{"formula": "ordered Sn0.1Ge0.7Si0.2", "sg": "R3m, #160", "case": "Ga_{Si} center (next to 4 Ge), with 25% gallium", "xc": "DFT (PBEsol)", "lattice parameter along the a axis [Å]": 4.025, "c [Å]": 50.08, "average distance from the dopant site to its 4 nearest neighbors [Å]": 2.459, "ΔV/V (per-atom volumes) [%]": 0.550}
{"formula": "TaSeTe", "sg": "R3m", "xc": "PBE+D3(BJ)", "lattice parameter along the a axis [Å]": 3.523, "c [Å]": 19.53, "mass density [g/cm^3]": 9.193, "average nearest-neighbor distance [Å]": 2.658, "average interlayer distance d [Å]": 6.511}
{"formula": "ScInAl2N4", "sg": "R-3m", "case": "Si substituting for Al, 12.5% Si", "xc": "DFT (PBE)", "lattice parameter along the a axis [Å]": 3.061, "c [Å]": 30.39, "average distance from the dopant site to its 6 nearest neighbors [Å]": 2.018, "ΔV/V (per-atom volumes) [%]": -0.707}
{"formula": "Mg2ZnO3", "sg": "P3m1", "xc": "DFT (r2SCAN)", "lattice parameter along the a axis [Å]": 3.268, "c [Å]": 15.31}
{"formula": "Pt3Hg", "sg": "Pm-3m, #221", "case": "Ga_{Hg} center, 1/8 substitution", "xc": "DFT (r2SCAN)", "lattice parameter along the a axis [Å]": 4.024, "average distance from the dopant site to its 12 nearest neighbors [Å]": 2.779, "ΔV/V (per-atom volumes) [%]": -1.049}
{"formula": "HfGeZrTiO8", "sg": "Pm, #6", "xc": "DFT (PBEsol)", "lattice parameter along the a axis [Å]": 4.667, "unit cell dimension b [Å]": 3.090, "c [Å]": 9.378, "conventional unit cell angle β [deg]": 90.56}
{"formula": "VNbC2", "sg": "R-3m", "xc": "DFT (PBE)", "lattice parameter along the a axis [Å]": 3.075, "c [Å]": 14.89, "mass density [g/cm^3]": 6.858, "average nearest-neighbor distance [Å]": 2.147, "min. internuclear distance [Å]": 2.128}
{"formula": "ordered Hf0.125Ti0.875Si", "sg": "Pm, #6", "case": "vanadium incorporated on the Ti sublattice (site 7 of 7), 1/14 substitution", "xc": "DFT (r2SCAN)", "lattice parameter along the a axis [Å]": 5.012, "unit cell dimension b [Å]": 3.646, "c [Å]": 13.06, "average distance from the dopant site to its 7 nearest neighbors [Å]": 2.591, "ΔV/V (per-atom volumes) [%]": -0.779}
{"formula": "VMoS2Se2", "sg": "P3m1, #156", "xc": "PBE+D3(BJ)", "lattice parameter along the a axis [Å]": 3.213, "c [Å]": 12.14}
{"formula": "Hf2N2S", "sg": "P-3m1, #164", "xc": "DFT (r2SCAN)", "lattice parameter along the a axis [Å]": 3.569, "c [Å]": 6.400}
{"formula": "indium", "sg": "I4/mmm, #139", "case": "Mg_{In} center, 1/27 substitution", "xc": "DFT (r2SCAN)", "remark": "doubtful: the k-mesh, or the interpolation on it, may be too coarse", "lattice parameter along the a axis [Å]": 3.372, "c [Å]": 4.579}
{"formula": "ordered Sn0.5Ge0.5Se2", "sg": "I-4, #82", "case": "Ga_{Sn} center, +1.5% biaxial strain in the (001) plane, 1/5 doping", "xc": "DFT (PBE)", "lattice parameter along the a axis [Å]": 6.284, "c [Å]": 9.727, "average distance from the dopant site to its 4 nearest neighbors [Å]": 2.460, "ΔV/V (per-atom volumes) [%]": -1.210}
{"formula": "ordered W0.5Mo0.5Se1.75Te0.25", "sg": "P3m1, #156", "xc": "PBE+D3(BJ)", "lattice parameter along the a axis [Å]": 3.307, "c [Å]": 25.75}
{"formula": "GeSi4C5", "sg": "I-4m2", "xc": "DFT (PBE)", "lattice parameter along the a axis [Å]": 3.135, "c [Å]": 22.15}
{"formula": "HfSSe", "sg": "P2/m, #10", "xc": "PBE+D3(BJ)", "lattice parameter along the a axis [Å]": 5.942, "unit cell dimension b [Å]": 3.662, "c [Å]": 6.327}
{"formula": "TaMoS4", "sg": "P-6m2, #187", "case": "N_{S} center (next to 3 Mo), 1/16 substitution", "xc": "PBE+D3(BJ)", "lattice parameter along the a axis [Å]": 3.215, "c [Å]": 12.00, "average distance from the dopant site to its 3 nearest neighbors [Å]": 2.011, "ΔV/V (per-atom volumes) [%]": -0.849}